DFT results

a (110)-oriented Pd1 Zn5 surface (Amm2, no. 38) (t_film = 4.6 Å) was studied in DFT-HSE06 (remark: doubtful), where its density of states within about 0.2 eV of the Fermi level equals 0.288 states/eV per atom.
Within DFT-r2SCAN, the (110) surface of Ni8Sb (I4/mmm) (10.6 Å film) is found to have a density of states within about 0.2 eV of the Fermi level of 1.209 states/eV per atom, a spin polarisation near the Fermi level of -65.76 % and a largest spin moment on one atom of 0.546 μB.
Within r2SCAN+D3(BJ)-ATM, the (10-10) surface of D019 WIr3 (P63/mmc) (4.8 Å film) (remark: doubtful) is found to have a density of states within about 0.2 eV of the Fermi level of 0.995 states/eV per atom.
a (10-10)-oriented Ag1 Au5 surface (P-62m, no. 189) (t_film = 8.6 Å) was studied in DFT-r2SCAN, where its density of states within about 0.2 eV of the Fermi level equals 0.256 states/eV per atom.
Within MS0, a (11-20)-oriented N1 Y2 surface (R-3m, no. 166) (t_film = 8.7 Å) is found to have a density of states within about 0.2 eV of the Fermi level of 0.897 states/eV per atom.
a (001)-oriented Au2 Nb2 V1 surface (I4/mmm, no. 139) (t_film = 7.6 Å) was studied in DFT-r2SCAN (remark: doubtful), where its density of states within about 0.2 eV of the Fermi level equals 1.077 states/eV per atom.
The (010) surface of Sr3PdCu (P21/m) (8.3 Å film) was studied in DFT-r2SCAN, where its density of states within about 0.2 eV of the Fermi level equals 0.565 states/eV per atom.
Within PBEsol+D3(BJ)-ATM, a (100)-oriented In1 Pt2 U2 surface (P4/mbm, no. 127) (t_film = 11.5 Å) (remark: not the ground state) is found to have a density of states within about 0.2 eV of the Fermi level of 2.485 states/eV per atom, a spin polarisation near the Fermi level of 68.71 % and a largest spin moment on one atom of 2.335 μB.
The (110) surface of TaNiGa (I4mm) (12.1 Å film) was studied in DFT-HSE06, where its density of states within about 0.2 eV of the Fermi level equals 0.403 states/eV per atom.
Within DFT (LDA), a 2D sheet of Sb1 Se2 (P-3m1, no. 164) (3-layer slab) is found to have a density of states within about 0.2 eV of the Fermi level of 0.572 states/eV per atom.
The (100) surface of Sc6CN2 (C2/m) (13.7 Å film) was studied in DFT (LDA), where its density of states within about 0.2 eV of the Fermi level equals 0.744 states/eV per atom.
Within vdW-DF2, a (11-20)-oriented C2 P1 Sn1 Ta4 surface (P-6m2, no. 187) (t_film = 8.1 Å) is found to have a density of states within about 0.2 eV of the Fermi level of 0.577 states/eV per atom.
C1 Hf5 N4 (I4/mmm, no. 139) was studied in LDA (VWN), where its density of states within about 0.2 eV of the Fermi level equals 0.279 states/eV per atom.
palladium was studied in DFT-HSE06, where its density of states within about 0.2 eV of the Fermi level equals 1.497 states/eV per atom and its mean Fermi velocity equals 3.741 10⁵ m/s.
Within DFT-HSE06, a (10-10)-oriented discandium carbide surface (P-3m1, no. 164) (t_film = 5.7 Å) is found to have a density of states within about 0.2 eV of the Fermi level of 0.824 states/eV per atom.
As2 La2 Rh1 (P63/mmc, no. 194) was studied in HSE12, where its density of states within about 0.2 eV of the Fermi level equals 0.274 states/eV per atom.
delta-Al3Ni2 was studied in mTASK, where its density of states within about 0.2 eV of the Fermi level equals 0.214 states/eV per atom.
Within SOGGA, a (101)-oriented Cu4 Pd5 surface (I4/mmm, no. 139) (t_film = 13.4 Å) is found to have a density of states within about 0.2 eV of the Fermi level of 0.963 states/eV per atom.
Within DFT (LDA), a (110)-oriented O1 Si1 Ti3 surface (Cmcm, no. 63) (t_film = 6.0 Å) is found to have a density of states within about 0.2 eV of the Fermi level of 0.941 states/eV per atom.
Within BEEF-vdW, a (001)-oriented S2 Zr5 surface (C2/c, no. 15) (t_film = 12.7 Å) is found to have a density of states within about 0.2 eV of the Fermi level of 0.872 states/eV per atom.
Within DFT-HSE06, a film with its surfaces parallel to the (110) planes of Hf3 Mo1 Ru2 (thickness ~11 Å, Fe replacing the outermost Ru atoms) is found to have a density of states within about 0.2 eV of the Fermi level of 0.416 states/eV per atom, a spin polarisation near the Fermi level of -10.62 % and a largest spin moment on one atom of 2.755 μB.
Within DFT-HSE06, the (100) surface of Pd5Au (C2/m) (9.0 Å film) is found to have a density of states within about 0.2 eV of the Fermi level of 1.135 states/eV per atom.
a (10-11)-oriented Rh4 Ru1 surface (R-3m, no. 166) (t_film = 6.9 Å) was studied in OFR2, where its density of states within about 0.2 eV of the Fermi level equals 1.468 states/eV per atom.
The (100) surface of CaMgCu (Pbcm) (5.7 Å film) was studied in DFT-HSE06, where its density of states within about 0.2 eV of the Fermi level equals 0.516 states/eV per atom.
The (100) surface of V4Al3 (I4/mmm) (6.2 Å film) was studied in DFT (LDA), where its density of states within about 0.2 eV of the Fermi level equals 0.912 states/eV per atom.
Al5 Ni2 Pt2 Ru1 (P4mm, no. 99) was studied in TASK, where its density of states within about 0.2 eV of the Fermi level equals 0.327 states/eV per atom.
a (11-20)-oriented Ir1 Pt1 Ti1 surface (P63/mmc, no. 194) (t_film = 8.7 Å) was studied in optB88-vdW, where its density of states within about 0.2 eV of the Fermi level equals 0.697 states/eV per atom.
Within BEEF-vdW, a (110) film of NbRh2Al3 (about 8 Å thick (on the ordered crystal's own axes)) is found to have a density of states within about 0.2 eV of the Fermi level of 0.634 states/eV per atom.
Within DFT-PBEsol, a (101)-oriented Rh2 Ta1 surface (I41/amd, no. 141) (t_film = 7.6 Å) is found to have a density of states within about 0.2 eV of the Fermi level of 0.725 states/eV per atom.
a (110)-oriented Al5 Co2 Ni2 Rh1 surface (P4/mmm, no. 123) (t_film = 4.0 Å) was studied in DFT-HSE06, where its density of states within about 0.2 eV of the Fermi level equals 0.403 states/eV per atom, its spin polarisation near the Fermi level equals 4.92 % and its largest spin moment on one atom equals 1.762 μB.
Within vdW-DF3-opt2, Sr2Cu (C2/m) is found to have a density of states within about 0.2 eV of the Fermi level of 0.760 states/eV per atom.
a (010)-oriented Co1 Mn1 S3 surface (P21/m, no. 11) (t_film = 6.5 Å) was studied in DFT-r2SCAN, where its density of states within about 0.2 eV of the Fermi level equals 0.320 states/eV per atom, its spin polarisation near the Fermi level equals 86.14 % and its largest spin moment on one atom equals 3.603 μB.